First-principles data

Calculations on the reaction Ru(C6H6)(chd)* → Ru(cyclo[CCHCHCHCHCH])(chd)* + H* on Ru(0001) precovered with 7.5 O per nm² (1.59 nm² cell, chd: 1,3-cyclohexadiene) with rev-vdW-DF2 (remark: this method missed its lab check on clean surfaces' barriers; the barrier may be too high, as the path starts above the reactants' lowest state; any barrier to entering the layer is left out) yield a transition-state energy referenced to the vapor-phase reactant of -0.51 eV.
With r2SCAN meta-GGA, we obtain for the (4,2) stacking fault on (0001) in hexagonal silicon carbide (SiC) (P63mc) (4H polytype, Zhdanov notation read towards the Si face, fault repeat distance 45 Å) (remark: not checked against measurements) a calculated band gap of the perfect crystal of 2.607 eV.
With r2SCAN+rVV10, we obtain for the polar Pca2₁ phase of ZrO2 with 6.25 cat.% Ce (in-plane cell vectors of the polar phase's (111) plane scaled by -2% biaxial strain, own orientation of lowest energy, one special quasi-random Zr30Ce2O64 cell) a CN_eff(Ce) of 6.8, an average bond length of Ce of 2.255 angstrom, a CN_eff(Zr) of 6.8, an average bond length of Zr of 2.135 angstrom, a CN_eff(O) of 3.4 and an average bond length of O of 2.139 angstrom.
With DD-r2SCAN, we obtain for Sb on Si's site next to interstitial Cl in diamond cubic Si (Fd-3m) (net spin 1 μB at charge +1 and 0 μB at charge 0, in a metastable form at charge +1) (remark: it has rearranged away from the named sites; one charge is never the lowest (negative U); the pair isn't bound at some charges; other motions may carry the capture; such barriers missed their lab check, and real ones can be far lower) a nonradiative hole capture barrier in the Marcus approximation, charge state 0 before capture of 0.13 eV.
Calculations on the gas-phase dissociation Al(dmae) → Al + dmae (dmae: 2-dimethylaminoethoxo) with B2GP-PLYP-D3(BJ)//ωB97X-D3(BJ) (remark: not checked against measurements) yield a ΔE_diss(0 K) of 5.38 eV.
Calculations on GaMe3 adsorbed on a free monolayer of WS2 (coverage 0.72 per nm², intact) with HSE06-D3//r2SCAN+rVV10 (remark: not checked against measurements) yield an electronic adsorption energy ΔE_ads, exothermic negative of -0.75 eV.
Calculations on one HF molecule in hydrogen-free silicon oxycarbide glass with 9 atomic percent carbon (simulated as Si42C10O64) (at the migration bottleneck of one glass model, inside a ring with 13 Si, 1 C and 12 O members, centred 2.87 Å from the nearest atom before gas insertion, tightest contact 2.29 Å from guest H to host O) with r2SCAN+rVV10 (remark: not checked against measurements; the glass is a bond-switching model; for the intact gas, which may also react with the glass; a lower path may be missing) yield a permeation activation energy E_P (maximum along the most favorable pathway through the glass, measured from the free gas) of -0.27 eV, a diffusion energy barrier ΔE_diff (top of the easiest pathway through the glass, with the lowest-energy site as zero) of 0.30 eV and a zero-point contribution to the permeation barrier of 0.03 eV.
Calculations on Fe substituting for Ti (Fe_Ti) in anatase titanium dioxide (I41/amd) (charge -2, spin 2, about D2d symmetry, nucleus: O with 2 Ti at 1.87 to 1.88 Å and 1 Fe at 2.11 Å, 2.11 Å from the atom with the most spin, mean of 2 alike) with HSE06 hybrid DFT yield a net p-electron spin within the atom's projector augmented-wave sphere of 0.042 electrons.
Calculations on AlBr2I(ads) → AlBr2(ads) + I(ads) on Al3Sc(111) with mixed Al/Sc termination with r2SCAN+rVV10//rev-vdW-DF2 (remark: this method puts whole depositions too far uphill) yield a reaction energy relative to isolated adsorbed species, without coadsorbate interactions of -0.17 eV.
With transition-state theory on r2SCAN+rVV10, we obtain for the reaction B-O + HF → B-F + H-O of one molecule with one B-O bond in Si28B6P4O75 model of BPSG with three B and two P for every 14 Si (for one 1.36 Å bond taken as typical, with O (linking 1 B and 1 Si at 127°) displaced from the attacked B (3-fold coordinated by O)) (remark: not checked against measurements; the glass is a bond-switching model; may be several orders of magnitude too high; the attacked bond doesn't fully break; no tunnelling or back reaction) a log10 of the rate constant in s⁻¹ from the pre-reaction complex at 25 °C of -13.0 and a reaction rate per bond at 25 °C in equilibrium with a gas reservoir at 1 bar (log10 of the value in s⁻¹) of -13.0.
With HSE06 hybrid DFT, we obtain for Sb substituting for N (Sb_N) in wurtzite gallium nitride (charge +1, spin 1/2, about C1 symmetry, nucleus: Ga with 4 N at 1.92 to 1.96 Å, 5.01 Å from the atom with the most spin) a ⁶⁹Ga quadrupole coupling constant of -11.9 MHz, a η of 0.82, a site spin magnetisation (Voronoi-cell integration) of 0.007 electrons, a s contribution to the site's PAW-sphere spin magnetisation of 0.001 electrons, a net p-electron spin within the atom's projector augmented-wave sphere of 0.005 electrons and a d contribution to the site's PAW-sphere spin magnetisation of 0.003 electrons.
Calculations on adsorbed IrF6 on Al/Ir-terminated IrAl(110) with rev-vdW-DF2 (remark: the surface itself rearranges; some starts fell apart, so it may be short-lived) yield a shortest adsorbate-surface Ir-Ir bond length of 2.84 angstrom, a shortest Ir–Al bond length between adsorbate and surface of 2.99 angstrom, a shortest F–Al bond length between adsorbate and surface of 1.80 angstrom, a shortest F–Ir bond length between adsorbate and surface of 2.31 angstrom and a d_max(Ir-F) within the adsorbate of 2.24 angstrom.
Calculations on intact adsorbed Hf(OiPr)4 on hydroxylated α-Al2O3(0001) termination with 15.3 μ-OH/nm² (adsorbate coverage of 0.73 per nm²) with r2SCAN on r2SCAN+rVV10 geometries yield a vacuum level (VL) shift due to the adsorbate, referenced to the adsorbate-free surface of -0.16 eV.
With r2SCAN+rVV10, we obtain for adsorption structure of CF4 on dehydrated a-SiO2 bearing 1.4 free OH nm⁻² and strained, surface-exposed silicon atoms (molecular adsorption, coverage 0.69 nm⁻²) (remark: one small patch, and a learned potential made the glass; the surface is metastable, as it has a lower form) a q_ads (Bader, net) of -0.02 e and an adsorption-induced vacuum level shift of -0.01 eV.
Calculations on the gas-phase dissociative ionization e⁻ + ScCl2I → ScClI⁺ + Cl + 2 e⁻ with ωB97M-V//ωB97X-D3(BJ) (remark: not checked against measurements) yield a reaction threshold energy from thermochemistry at 0 K of 12.17 eV.
Calculations on gaseous Al(OAc)2 (name: bis(acetato)aluminium) with ωB97M-V//ωB97X-D3(BJ) (remark: not checked against measurements) yield an ionization energy without geometry relaxation of 6.87 eV, an adiabatic ionisation potential (AIP) of 5.27 eV, a vertical electron affinity of 0.36 eV, an EA (adiabatic, to the rearranged anion) of 1.32 eV and an E(neutral) − E(anion) at the rearranged anion geometry of 3.02 eV.
Calculations on an O atom (bonded to 1 In, 2 Ga and 1 Zn; 3.43 Å from the defect) at an O vacancy holding two H (charge 0; as two H on metals; the missing O was bonded to 3 Zn; nearest metals Zn at 1.6 Å, Zn at 2.1 Å, Zn at 2.3 Å, Zn at 3.1 Å and In at 3.7 Å) in amorphous InGaZnO4 generated with a cooling rate of 270 K/ps with r2SCAN meta-GGA (remark: not checked against measurements; a learned potential made the glass; with the core hole its sign may differ) yield an initial-state oxygen 1s core-electron binding energy minus its mean value in the film without defects of 0.19 eV and a defect-induced initial-state shift in the O 1s binding energy of the same atom of -0.08 eV.
With RPBE ΔSCF on r2SCAN+rVV10 geometries, we obtain for a surface Ti atom (bonded to 5 N, and to N of the adsorbate; level with the adsorbate-free surface's top heavy atom; one of 2 alike) beside intact adsorbed Zr(NMe2)4 on bare (100) face of TiN (adsorbate coverage of 0.86 per nm²) (remark: its lab check passed, but had no case like this) an E_B(Ti 2p3/2) − E_B(substrate Ti 2p3/2) of 0.14 eV.
With r2SCAN on r2SCAN+rVV10 geometries, we obtain for the reaction Hf-O + H2O → Hf-OH + H-O of one molecule with one Hf-O bond in amorphous HfO2 (at the bond with the lowest transition state found) (remark: barely checked against measurements; a learned potential made the glass; probably about 0.2 eV too low, to judge by coupled cluster on molecules; the search is unsure in glasses with a metal; the molecule may have easier ways to react; the attacked bond doesn't fully break) a reaction barrier measured from the molecule's most stable state beside the bond of 0.21 eV.
Calculations on the prereaction complex for HF(g) + Si(OCH3)(OSiH3)3(g) → CH3OH(g) + SiF(OSiH3)3(g) (singlet; second reactant: a molecular model of a methoxy group; surface modeled: silica) with PBE0-D3(BJ)//ωB97X-D3(BJ) (remark: not checked against measurements) yield a relative enthalpy at 298 K (vs. separated reactants) of -35.2 kJ/mol.
Calculations on an O vacancy occupied by a single H atom in amorphous In-Sn-Zn-O (In:Sn:Zn = 3:1:2) (site-averaged) with DD-PBE0 + transition-state theory with r2SCAN prefactors (remark: a learned potential made the glass; not checked against measurements; in r2SCAN it would probably ionise first at some sites) yield a log10(rate/s⁻¹) at T = 100 °C, hydroxyl formation from H bound to metal, lowest-barrier hop, defect charge +1 of -1.2, a log10(rate/s⁻¹) at T = 250 °C, hydroxyl formation from H bound to metal, lowest-barrier hop, defect charge +1 of 2.8 and a log10(rate/s⁻¹) at T = 400 °C, hydroxyl formation from H bound to metal, lowest-barrier hop, defect charge +1 of 5.2.
With rev-vdW-DF2//r2SCAN+rVV10, we obtain for AlCl3 on a fluorinated rutile GeO2(110) slab with 5.6 terminal and 5.6 bridging F per square nanometre (molecular adsorption, coverage 0.93 nm⁻²) (remark: not checked against measurements; the gap nearly closes, so it's sensitive to the cell and method; depends on the slab's thickness; at best metastable, as a reacted form is lower in r2SCAN+rVV10) an energy of adsorption from half an isolated Al2Cl6 molecule of -0.16 eV.
With r2SCAN meta-GGA, we obtain for a Zn atom (neighbours O at 1.93, 1.95, 1.97 and 2.05 Å; nearest metal Ga at 2.99 Å) in non-crystalline In–Ga–Zn oxide with [In]:[Ga]:[Zn] = 1:2:1 (sample 3, generated by quenching, no defect introduced) (remark: not checked against measurements; a learned potential made the glass) an initial-state zinc 1s core-electron binding energy minus its mean value in the film without defects of 0.00 eV.
With DFT-LDA, we obtain for orthorhombic strontium cerate a static ε_r (at 0 K) of 24.2.
With DFT-LDA, we obtain for rutile TiO2 with 2 Al for Ti and 2 Ta for Ti in 8 formula units (lowest arrangement found, stress-free, space group Imma, the ideal rutile cell's axes a ≤ b, single domain at 0 K and fixed strain) (remark: the same calculation in r2SCAN+rVV10 missed its lab check; undoped rutile TiO2 comes out much too soft) a lowest principal static k-value of 31.2, an intermediate principal static dielectric constant of 76.0 and a highest principal value of the static permittivity tensor of 92.4.
With r2SCAN meta-GGA, we obtain for K_i in amorphous CaMgSi2O6 (q = +1, midgap Fermi level, mean over the most stable site in each supercell) (remark: not checked against measurements; a learned potential made the glass) a solution energy relative to bulk K of -1.78 eV and a solution energy relative to a free K atom of -2.62 eV.
With CCSD(T)//ωB97X-D3(BJ), we obtain for electron-attachment-induced SH loss from gas-phase Sb(SH)3 giving Sb(SH)2⁻ (remark: not checked against measurements) a reaction threshold energy from thermochemistry at 0 K of 0.65 eV.
Calculations on the gas-phase reaction SiI(CH3)3 → C2H6 + SiICH3 with CCSD(T)//PBE0-D3(BJ) (remark: not checked against measurements) yield a Δ_rH(298 K) of 238.9 kJ/mol.
With optB88-vdW//rev-vdW-DF2, we obtain for the reaction SiCl* → Cl* + Si* on Si-terminated C54-TiSi2(111) (remark: not checked against measurements; the surface itself rearranges) a reaction energy relative to isolated adsorbed species, without coadsorbate interactions of -0.01 eV.
Calculations on F on O's site in amorphous In-Ga-Zn oxide (In:Ga:Zn = 4:1:1) (Fermi level at the conduction band minimum, against ½F2 and ½O2) with HISS (remark: a learned potential made the glass; not checked against measurements; some sites trap no further electrons) yield a σ of the defect formation energy E^f over all sampled sites for q = +1 of 0.34 eV.
With CCSD(T)//ωB97X-D3(BJ), we obtain for the gas-phase ion-pair formation e⁻ + EtCOMe → CH3CH2C(O)CH2⁺ (rearranged) + H⁻ + e⁻ (parent molecule: 2-butanone) (remark: not checked against measurements) a reaction threshold energy from thermochemistry at 0 K of 10.00 eV.
With transition-state theory with Eckart tunneling on r2SCAN-D4//ωB97X-D3(BJ), we obtain for the gas-phase abstraction Ru(PhEt)(chd) + CH3 → Ru(cyclo[C(CHCH3)CHCHCHCHCH])(chd) + CH4 (PhEt: ethylbenzene, chd: 1,3-cyclohexadiene) (remark: not checked against measurements) a log10 k_HPL at 100 °C (k in cm³/molecule/s) of -16.3, a log10 k_HPL at 200 °C (k in cm³/molecule/s) of -15.7, a log10 k_HPL at 300 °C (k in cm³/molecule/s) of -15.3 and a log10 k_HPL at 400 °C (k in cm³/molecule/s) of -15.0.